Crystal & Space group & Method & Result \\
\hline
NaFeTc2O6 & R3 & r²SCAN+U & V/N 11 Å³/atom \\
ZrTiF6 & Fm-3m & HSE06 & net magnetic moment μ 0.0 μB/atom \\